Calculated properties

Rb$_2$SbCl$_6$, slab model of the (111) surface, about 12 Å thick, with cesium in place of the outermost rubidium by DFT-PBEsol -> work function 5.1 eV
MnCoNi$_2$ (space group Pmmm), (110) surface, t$_{film}$ = 6.1 Å by DFT-PBEsol (remark: not the ground state) -> work function 5.0 eV
FeB-type HfSi, (100) surface, t$_{film}$ = 10.2 Å by DFT (r2SCAN) -> work function 2.7 eV
TaNbAsP (space group Imm2), (010) surface, 5.1 Å film by DFT (r2SCAN) -> work function 4.5 eV
PtNi$_5$ (space group Cmmm), (100) surface, t$_{film}$ = 7.2 Å by DFT-PBE -> work function 5.0 eV
Nb2CO (space group P-6m2), (11-20) surface, 6.0 Å film by DFT-PBE -> work function 3.9 eV
HfTiSe4, sheet by DFT-PBE -> work function 5.3 eV
PdAs$_2$ (space group C2/c), (001) surface, t$_{film}$ = 13.3 Å by DFT (LDA) -> work function 4.9 eV
CaMn$_2$P$_2$ (space group P$\bar{3}$m1), (11$\bar{2}$0) surface, t$_{film}$ = 3.7 Å by DFT-PBEsol -> work function 3.8 eV
Au$_2$InGa$_2$ (space group P6$_3$/mmc), (0001) surface, t$_{film}$ = 19.3 Å by DFT (r2SCAN) -> work function 4.2 eV
TiVGe2Si2 (space group F222), (110) surface, 4.2 Å film by DFT-PBE -> work function 4.5 eV
HfN (space group P6$_3$mc), (11$\bar{2}$0) surface, t$_{film}$ = 5.2 Å by DFT-PBEsol -> work function 3.1 eV; vs measured: HfN (Fm-3m): work function 3.7 eV
IrNiSi$_2$ (space group Pmc2$_1$), (010) surface, t$_{film}$ = 12.0 Å by DFT-PBE -> work function 4.7 eV
MgNSe$_3$ (space group R$\bar{3}$), two-dimensional structure, 2-layer slab by PBEsol+D3(BJ) -> work function 5.3 eV
CSi$_4$ (space group C2/m), (110) surface, t$_{film}$ = 7.1 Å by DFT-PBE -> work function 4.5 eV
W$_2$Mo$_3$ (space group Fmmm), (010) surface, t$_{film}$ = 4.4 Å by DFT-PBEsol -> work function 4.6 eV
Y2BNBr2, C substituting for N in a sheet, 1 in 4 by vdW-DF-cx (remark: doubtful) -> work function 4.5 eV
NiCu$_2$, slab model of the (111) surface, about 13 Å thick, with tantalum in place of the outermost copper by DFT-PBE -> work function 3.9 eV
TiVO4 (space group I-4m2), (100) surface, 7.5 Å film by DFT (LDA) -> work function 5.0 eV
MnCoB4 (space group Pmm2), (110) surface, 9.4 Å film by DFT-PBE (remark: doubtful) -> work function 5.2 eV
ScGe (space group Cmcm), (001) surface, 11.2 Å film by DFT-PBEsol -> work function 3.7 eV
LaTe$_2$ (space group Pma2), (100) surface, t$_{film}$ = 6.8 Å by MS2 -> work function 4.1 eV
tetragonal WSi2 (space group I4/mmm), (101) surface, 6.0 Å film by DFT-PBEsol -> work function 5.1 eV; vs measured: WSi2 (I4/mmm): work function 4.7 eV (approximate mid-value of reported values)
TiRuNiAl (space group P4mm), (110) surface, t$_{film}$ = 4.3 Å by DFT-PBE -> work function 4.6 eV